Computed values

When the reactant complex of the gas-phase protolysis Ga(CH3)3 + CH3C(O)OH → Ga(CH3C(O)O)(CH3)2 + CH4 (singlet) is calculated with PW6B95-D3(BJ)//ωB97X-D3(BJ) (remark: not checked against measurements), the relative enthalpy ΔH at 298 K (isolated reactants taken as zero) is -50.2 kJ mol⁻¹. We ran PBE0-D3(BJ)//ωB97X-D3(BJ) on the reactant complex of the gas-phase ligand exchange Cu(P(CH3)3)(acac) + SiH3N(CH3)2 → Cu(N(CH3)2)(P(CH3)3) + SiH3OC(CH3)(CHC(CH3)(O)) (singlet; acac: acetylacetonate) (remark: not checked against measurements) and found that its relative enthalpy ΔH at 298 K (isolated reactants taken as zero) is -41.3 kJ mol⁻¹. We ran PW6B95-D3(BJ)//ωB97X-D3(BJ) on the reactant complex for gas-phase abstraction from Ga(C2H5)3 by atomic oxygen to give Ga(C2H4)(C2H5)2 and OH (2S+1 = 3) (remark: not checked against measurements) and found that its relative enthalpy ΔH at 298 K (isolated reactants taken as zero) is -155.4 kJ mol⁻¹. When the reactant complex for gas-phase abstraction from Ta(CH3O)5 by atomic fluorine to give Ta(CH3O)4(HCHO) and HF (S = 1/2) is calculated with PBE0-D3(BJ)//ωB97X-D3(BJ) (remark: not checked against measurements), the relative enthalpy ΔH at 298 K (isolated reactants taken as zero) is -238.3 kJ mol⁻¹. When the reactant complex of the gas-phase protolysis NiH(tmeda)Cl + H2 → NiH2(tmeda) + HCl (triplet; tmeda: tetramethylethylenediamine) is calculated with r²SCAN-D4//ωB97X-D3(BJ) (remark: not checked against measurements; a ground state's spin is unsure), the relative enthalpy ΔH at 298 K (isolated reactants taken as zero) is 0.1 kJ mol⁻¹. When the product complex of the gas-phase ligand exchange Sn(N(CH3)2)4 + Al(CH3)3 → Sn(N(CH3)2)3(CH3) + Al(N(CH3)2)(CH3)2 (in the singlet electronic state) is calculated with PW6B95-D3(BJ)//ωB97X-D3(BJ) (remark: not checked against measurements), the relative enthalpy ΔH at 298 K (isolated reactants taken as zero) is -209.0 kJ mol⁻¹. We ran PBE0-D3(BJ)//ωB97X-D3(BJ) on the precursor complex in the gas-phase ligand metathesis of Nb(C2H5)F4 with Zn(C2H5)2 giving Nb(C2H5)2F3 and Zn(C2H5)F (in the singlet electronic state) (remark: not checked against measurements) and found that its relative enthalpy ΔH at 298 K (isolated reactants taken as zero) is -13.6 kJ mol⁻¹. When the reactant complex of the gas-phase abstraction Cu(dmap)2 + OH → Cu(CH3N(CH3)CHCH(CH3)O)(dmap) + H2O (singlet; dmap: 1-dimethylamino-2-propoxide) is calculated with PW6B95-D3(BJ)//ωB97X-D3(BJ) (remark: not checked against measurements), the relative enthalpy ΔH at 298 K (isolated reactants taken as zero) is -78.7 kJ mol⁻¹. We ran r²SCAN-D4//ωB97X-D3(BJ) on an intermediate of the gas-phase ligand exchange Pt(CH3)3Cp + Zn(C2H5)2 → Pt(C2H5)(CH3)2Cp + Zn(C2H5)(CH3) (singlet state, after bond formation but before bond cleavage) (remark: not checked against measurements) and found that its relative enthalpy ΔH at 298 K (isolated reactants taken as zero) is 63.2 kJ mol⁻¹. When the product complex (PC) for the ligand exchange WH(O)F3(g) + SiH4(g) → WH2(O)F2(g) + SiH3F(g) (in the singlet electronic state) is calculated with PBE0-D3(BJ)//ωB97X-D3(BJ) (remark: not checked against measurements), the relative enthalpy ΔH at 298 K (isolated reactants taken as zero) is -25.3 kJ mol⁻¹. When the product complex of the gas-phase oxygen transfer IrCp + N2O → IrOCp + N2 (2S+1 = 3) is calculated with ωB97M-V//ωB97X-D3(BJ) (remark: not checked against measurements; strong spin-orbit coupling is left out), the relative enthalpy ΔH at 298 K (isolated reactants taken as zero) is -353.7 kJ mol⁻¹. When the product complex of the gas-phase abstraction Al(CH3)3 + O → Al(CH2)(CH3)2 + OH (triplet) is calculated with r²SCAN-D4//ωB97X-D3(BJ) (remark: not checked against measurements), the relative enthalpy ΔH at 298 K (isolated reactants taken as zero) is -267.6 kJ mol⁻¹. When an intermediate of the gas-phase ligand exchange Co(CH2CHCH2)(CO)3 + Al(CH3)3 → Co(CH3)(CO)3 + Al(CH2CHCH2)(CH3)2 (singlet, with both the old and the new bonds) is calculated with PBE0-D3(BJ)//ωB97X-D3(BJ) (remark: not checked against measurements), the relative enthalpy ΔH at 298 K (isolated reactants taken as zero) is 46.2 kJ mol⁻¹. We ran PW6B95-D3(BJ)//ωB97X-D3(BJ) on the reactant complex of the gas-phase ligand exchange TaBr5 + Al(N(CH3)2)3 → Ta(N(CH3)2)Br4 + Al(N(CH3)2)2Br (in the singlet electronic state) (remark: not checked against measurements) and found that its relative enthalpy ΔH at 298 K (isolated reactants taken as zero) is -48.0 kJ mol⁻¹. We ran PBE0-D3(BJ)//ωB97X-D3(BJ) on the reactant complex of the gas-phase protolysis Sc(OH)Cl2 + H2O → Sc(OH)2Cl + HCl (singlet) (remark: not checked against measurements) and found that its relative enthalpy ΔH at 298 K (isolated reactants taken as zero) is -108.4 kJ mol⁻¹. We ran ωB97M-V//ωB97X-D3(BJ) on the reactant complex of the gas-phase reaction Hf(CH3O)(MeCp)2(CH3) + B(OH)(OSiH3)2 → Hf(OB(OSiH3)2)(CH3O)(MeCp)2 + CH4 (singlet; second reactant: a molecular model of boron's hydroxyl; surface modeled: silica) (remark: not checked against measurements) and found that its relative enthalpy ΔH at 298 K (isolated reactants taken as zero) is -74.5 kJ mol⁻¹. When the product complex (PC) for the ligand exchange TaF5(g) + SiCl(CH3)3(g) → TaClF4(g) + SiF(CH3)3(g) (in the singlet electronic state) is calculated with r²SCAN-D4//ωB97X-D3(BJ) (remark: not checked against measurements), the relative enthalpy ΔH at 298 K (isolated reactants taken as zero) is -73.6 kJ mol⁻¹. We ran r²SCAN-D4//ωB97X-D3(BJ) on the pre-reaction complex of the gas-phase protolysis YCl3 + HCOOH → Y(HCOO)Cl2 + HCl (in the singlet electronic state) (remark: not checked against measurements) and found that its relative enthalpy ΔH at 298 K (isolated reactants taken as zero) is -152.7 kJ mol⁻¹. We ran r²SCAN-D4//ωB97X-D3(BJ) on the reactant complex of the gas-phase abstraction Rh(EtCp)(CO)2 + CH3 → Rh(cyclo[C(CHCH3)CHCHCHCH])(CO)2 + CH4 (S = 1/2) (remark: not checked against measurements) and found that its relative enthalpy ΔH at 298 K (isolated reactants taken as zero) is -3.9 kJ mol⁻¹. We ran PBE0-D3(BJ)//ωB97X-D3(BJ) on the gas-phase reactant complex of WOCl4 + HN(CH3)2 -> WO(N(CH3)2)Cl3 + HCl (protolysis) (in the singlet electronic state) (remark: not checked against measurements) and found that its relative enthalpy ΔH at 298 K (isolated reactants taken as zero) is -99.7 kJ mol⁻¹. We ran ωB97M-V//ωB97X-D3(BJ) on the reactant complex of the gas-phase reaction Hf(N(CH3)2)4 + C6H5OH → Hf(OC6H5)(N(CH3)2)3 + HN(CH3)2 (singlet; second reactant: a molecular model of a phenolic hydroxyl; surface modeled: an oxidised carbon mask, or a resist) (remark: not checked against measurements) and found that its relative enthalpy ΔH at 298 K (isolated reactants taken as zero) is -43.7 kJ mol⁻¹. When the reactant complex of the gas-phase reaction MoCp2 + Si(OH)(NH2)3 → MoH(OSi(NH2)3)Cp2 (triplet; second reactant: a molecular model of a silanol on nitride; surface modeled: silicon nitride) is calculated with PBE0-D3(BJ)//ωB97X-D3(BJ) (remark: not checked against measurements), the relative enthalpy ΔH at 298 K (isolated reactants taken as zero) is -32.1 kJ mol⁻¹. When the reactant complex of the gas-phase ligand exchange Sc(MeCp)3 + AlCl3 → Sc(MeCp)2Cl + Al(MeCp)Cl2 (singlet) is calculated with PBE0-D3(BJ)//ωB97X-D3(BJ) (remark: not checked against measurements), the relative enthalpy ΔH at 298 K (isolated reactants taken as zero) is -129.5 kJ mol⁻¹. We ran r²SCAN-D4//ωB97X-D3(BJ) on the reactant complex of the gas-phase addition Nb((CH3)3CN)(N(CH3)2)3 + CH3OH → Nb((CH3)3CNH)(N(CH3)2)3(CH3O) (in the singlet electronic state) (remark: not checked against measurements) and found that its relative enthalpy ΔH at 298 K (isolated reactants taken as zero) is -30.5 kJ mol⁻¹.